- TiNbCrN3 (P3m1, trigonal): revTPSS net spin moment 0.4 μ_B/atom
- Mn2Pt2GaBi (R3m, rhombohedral), FM: PBE formation energy from the elements -0.2 eV per atom
- SnSiO4 (P2, monoclinic), -4.5% uniaxial deformation along [010]: PET-OMAD-S+D3(BJ) (machine-learned potential) volume per atom 13 Å³ per atom
- GaAl4P5 (R3m, rhombohedral): PET-OMat-S+D3(BJ) (machine-learned potential) volume per atom 20 Å³ per atom
- Pb3In5 (C222): LDA volume per atom 26 Å³ per atom
- LuNi2 Laves phase: PW91 average DOS within approximately ±0.2 eV of the Fermi level 0.674 states/eV per atom
- TaNbSb2 (Imm2, orthorhombic): revPBE (remark: without LO-TO splitting) highest phonon wavenumber at q = 0 (without LO–TO splitting) 222 1/cm
- Sn2GeC (P-4m2), at 2 GPa: LDA volume per atom 21 Å³ per atom